Computed values

H–Si(100)(2×1) with one Si–H bond per dimer atom, band of the bend of CH bonded to two C (the 5th highest in wavenumber of 7 such; 2 modes per cell) at the reacting site after the step Si-H* + CoCp2 → Si-C5H5* + CoH(C5H5), 1.2 nm² cell by r²SCAN+rVV10 (remark: not checked against measurements; the product may have lower forms) → infrared intensity (per cell, field normal to the surface) 7.6 km/mol
hydroxylated α-Al2O3(0001) with a bridging OH density of 15.3 nm⁻², band of the Ru-C stretch of C bonded to three C and Ru (mixed with the antisymmetric Ru-C stretch of CH bonded to two C and Ru; one mode per cell) at the reacting site after the step O-H* + Ru(EtCp)2 → O-Ru(EtCp)* + EtCpH, 1.4 nm² cell by DFT (PBEsol) (remark: not checked against measurements; the product may have lower forms; rough, from few k-points) → infrared intensity (per cell, summed over both in-plane directions) 21 km/mol
silylated α-cristobalite SiO2(101) (OSiMe3 coverage 2.4 nm⁻², OH coverage 2.4 nm⁻²), band of the umbrella of CH3 bonded to Si (the lower in wavenumber of 2 such; one mode per cell) at the reacting site after the step O-H* + HfCl4 → O-HfCl3* + HCl, 1.6 nm² cell by DFT (PBEsol) (remark: not checked against measurements; one of several forms of this termination; the product may have lower forms) → infrared intensity (per cell, field normal to the surface) 1.0 km/mol
bare W(110) surface, band of the Mo-F stretch of F bonded to Mo (one mode per cell) at the reacting site after the step MoF6 → MoF5* + F*, 1.1 nm² cell by rev-vdW-DF2 (remark: not checked against measurements; the product may have lower forms) → infrared intensity (per cell, field normal to the surface) 110 km/mol
fully passivated Ge(100)-2×1 with one SH on each dimer atom along one side of the row and one H on each along the other, band of the rock of CH3 bonded to N (mixed with the antisymmetric N-C stretch of CH3 bonded to N; the 3rd highest in wavenumber of 3 such; 6 modes per cell) at the reacting site after the step S-H* + Hf(NMe2)4 → S-Hf(NMe2)3* + HNMe2, 1.3 nm² cell by rev-vdW-DF2 (remark: not checked against measurements; the product may have lower forms) → infrared intensity (per cell, field normal to the surface) 2.7 km/mol
Ir(111) + 1/4 ML O (fcc hollows, 2×2), band of the C-H stretch of CH bonded to two C and Ir (the lower in wavenumber of 2 such; one mode per cell) at the reacting site after the step RuCp2 → Ru(C5H5)* + C5H5*, 1.0 nm² cell by r²SCAN+rVV10 (remark: not checked against measurements; the product may have lower forms) → infrared intensity (per cell, field normal to the surface) 0.4 km/mol
bare β-Si3N4(0001), band of the C-H stretch of CH3 bonded to Si (the higher in wavenumber of 2 such; one mode per cell) at the reacting site after the step SiMe3(NMe2) → SiMe3* + NMe2*, 1.5 nm² cell by r²SCAN+rVV10 (remark: not checked against measurements; the product may have lower forms) → infrared intensity (per cell, field normal to the surface) 0.0 km/mol
a-InGaZnO4 terminated by OH at an areal density of 6.9 nm⁻², band of the skeletal bend at C bonded to three C and N (mixed with the rock of CH3 bonded to C; the 2nd highest in wavenumber of 3 such; one mode per cell) at the reacting site before the step O-SiH2(NHtBu)* + H2O → O-SiH2(OH)* + tBuNH2 (earlier: SiH2(NHtBu)2 binds at O-H and loses NHtBu as tBuNH2), 1.2 nm² cell by DFT (PBEsol) (remark: not checked against measurements; one small patch, and a learned potential made the glass) → infrared intensity (per cell, field normal to the surface) 0.0 km/mol
bare Mo(110), band of the symmetric Mo-C stretch of CH2 bonded to C and three Mo (mixed with the skeletal bend at CH2 bonded to C and three Mo; skeletal bend at Mo bonded to C and 10 Mo; one mode per cell) at the reacting site before the step Et* + H* → C2H6 (earlier: C2H6 dissociates at a bond to H), 1.1 nm² cell by rev-vdW-DF2 (remark: not checked against measurements) → infrared intensity (per cell, field normal to the surface) 0.0 km/mol
hydroxylated (-111)-oriented monoclinic HfO2 surface with 2.3 × 10¹⁴ terminal and 2.3 × 10¹⁴ bridging OH per cm², band of the O-H stretch of OH bonded to Al and Hf (one mode per cell) at the reacting site after the step O-H* + AlMe3 → O-AlMe2* + CH4, 1.3 nm² cell by r²SCAN+rVV10 (remark: not checked against measurements; the product may have lower forms) → infrared intensity (per cell, field normal to the surface) 1.6 km/mol
p(2×2)-O on Ru(0001) at a quarter monolayer in hcp hollows, band of the Ti-Cl stretch of Cl bonded to Ti (one mode per cell) at the reacting site after the step TiCl4 → TiCl3* + Cl*, 1.0 nm² cell by r²SCAN+rVV10 (remark: not checked against measurements; the product may have lower forms) → infrared intensity (per cell, field normal to the surface) 40 km/mol
one-third dissociated H2S monolayer on zinc-blende ZnS(110) (one molecule per surface Zn, fragments SH and H), band of the wag of SH2 bonded to Zn (the lower in wavenumber of 2 such; 2 modes per cell) at the reacting site before the step S-H* + SiMe3(NMe2) → S-SiMe3* + HNMe2, 1.2 nm² cell by DFT (PBEsol) (remark: not checked against measurements) → infrared intensity (per cell, field normal to the surface) 1.1 km/mol